Computed values

When a (001) slab of TaNb4Se2S2 in C2/m (d_slab = 13.9 Å) is calculated with HSE06 (remark: doubtful: it includes the strain energy of another functional's geometry), the surface energy is 0.78 J/m².

We ran SevenNet-l3i5 (machine-learned potential) on SrGaP in Pnma (remark: without LO-TO splitting) and found that its highest phonon wavenumber at q = 0 (without LO–TO splitting) is 267 cm⁻¹.

We ran r2SCAN on MgYAu2 in Fm-3m and found that its lattice parameter a is 6.895 angstrom.

When a (311) slab of L12 PtNi3 (d_slab = 6.5 Å) is calculated with WC, the work function is 4.68 eV.

We ran DD-r2SCANH on Mg2GeO4 in Fd-3m and found that its calculated band gap Eg is 6.93 eV. As measured, Mg2GeO4 (spinel, Fd-3m) has an optical gap of 5.1 eV (film, spectroscopic ellipsometry).

When a (001) slab of TiSiO4 in P-421m (d_slab = 5.7 Å) is calculated with revTPSS, the E_vac − E_VBM is 7.58 eV.

We ran r2SCAN on the (110) surface of TiRuIrAl in F-43m (12.8 Å film) and found that its work function is 4.56 eV.

We ran r2SCAN+SOC on a neutral W antisite on the Mo site (WMo) (site 3 of 3) in W7Mo5 in Cmmm (supercell size: 24 atoms) and found that its DOS within ~0.4 eV of EF is 0.486 states/eV per atom.

When an Au substitutional on Pd (AuPd) (site 1 of 2) in PdF3 in P321 (1 out of 9) is calculated with r2SCAN, the DOS within ~0.4 eV of EF is 0.299 states/eV per atom.

When VMo3B4 in Pm is calculated with r2SCAN, the bulk modulus B is 314 GPa.

We ran r2SCAN on the (10-11) surface of Ag5Al2 in R-3m (10.0 Å film) (remark: doubtful: the cells may differ in a second way, such as a distortion that only some of them made, so their differences needn't come from the stated change) and found that its work function is 4.25 eV.

When the (100) surface of Mg2Cd3STe4 in Imm2 (4.5 Å film) is calculated with HSEsol, the calculated Eg (direct) is 3.208 eV.

When a (010) slab of Ra2AuO3 in Immm (d_slab = 8.9 Å) is calculated with r2SCAN, the E_vac − E_CBM is 1.38 eV.

When a neutral Sb vacancy defect (VSb) in LaPt5Sb in P-1 (supercell size: 42 atoms) is calculated with r2SCAN, the avg. 1NN radial relaxation around the defect (+ outward, − inward) is 0.120 angstrom and the maximum host-atom displacement Δr_max is 0.372 angstrom.

When a (001) slab of Ti3MoC3 in Cmcm (d_slab = 4.3 Å) is calculated with HSE12s (remark: doubtful), the E_vac − E_CBM is 3.65 eV.

We ran PBEsol on Y2Pt4InGe3 in C222 and found that its DOS within ~0.4 eV of EF is 0.535 states/eV per atom.

We ran EAM (force field) on a (110) slab of TiTa4Mo5 in P4/mmm (d_slab = 4.5 Å) and found that its surface energy is 2.04 J/m².

When Sr2Ca2S3O in Imm2 is calculated with vdW-DF-C09 (remark: doubtful: the cell and its end members may not have kept one structure), the energy of mixing ΔE_mix (reference states: SrCaO2 and SrCaS2, both in space group I41/amd) is 119.8 meV/atom.

We ran PBEsol on the neutral Sn self-interstitial (Sn_i) in Cs2SnHgBr6 in Fm-3m (supercell size: 40 atoms) (remark: doubtful: the moment doesn't fit the electron count, so bands are partly filled on this k-mesh) and found that its total spin moment per cell is 1 μ_B and its maximum local spin moment is 0.408 μ_B.

When a neutral Ni vacancy defect (VNi) in Hf2NiSi2 in P4/mbm (30-atom cell, μi = μi(pure element)) is calculated with PBEsol, the formation enthalpy is 2.93 eV.

We ran PBEsol on a P substitutional on Ge (PGe) (site 4 of 12) in SnGe3 in Cm (1 out of 36) and found that its DOS within ~0.4 eV of EF is 0.133 states/eV per atom.

When neutral Ne at an interstitial site (Ne_i) in Ca2IrPt3Al4 in P-4m2 (30-atom cell, μi = μi(pure element)) is calculated with r2SCAN, the formation enthalpy is 3.44 eV.

We ran r2SCAN on a (110) slab of MgZrN2 in I41/amd (d_slab = 7.9 Å) and found that its surface energy is 2.83 J/m².

We ran r2SCAN on the neutral Se self-interstitial (Se_i) in Sn4S3Se4Te in R3m (24-atom cell, μi = μi(pure element)) and found that its formation enthalpy is 1.57 eV.

When the (100) surface of Mn3Ga2Al2 in C2/m (8.1 Å film) is calculated with PBEsol, the net magnetic moment μ is 1.03 μB/atom.

We ran r2SCAN on the neutral Y self-interstitial (Y_i) in Y4Bi3 in I-43d (supercell size: 28 atoms) and found that its maximum host-atom displacement Δr_max is 0.337 angstrom.

When a neutral S antisite on the Pb site (SPb) (next to 4 S and 2 Se) in Pb4S3Se in Cmmm (32-atom cell, μi = μi(pure element)) is calculated with rVV10 (remark: doubtful: it includes the strain energy of another functional's geometry), the formation enthalpy is 2.68 eV.

When the (101) surface of LaCr2P2 in I4/mmm (7.1 Å film) is calculated with HSE06, the calculated band gap Eg is 0.00 eV.

When the (100) surface of SrPtZn in P4/nmm (4.3 Å film) is calculated with rev-vdW-DF2 (remark: doubtful: it includes the strain energy of another functional's geometry), the surface energy is 0.86 J/m².

We ran PBEsol on a Ni substitutional on Zn (NiZn) (site 3 of 5) in Ca2Zn7In in P-4m2 (Ni doping level: 7.14%) and found that its DOS within ~0.4 eV of EF is 0.475 states/eV per atom.

We ran PBEsol on a Si substitutional on Ge (SiGe) (9-fold site) in CuCo2Ge2 in P2/c (1 out of 12) (remark: doubtful: it relaxed to a cell whose proportions differ from the given one's by over 8%) and found that its substitution energy is -0.46 eV.

We ran HISS on a (11-20) slab of Sc3S2 in R-3m (d_slab = 7.1 Å) and found that its calculated band gap Eg is 0.00 eV.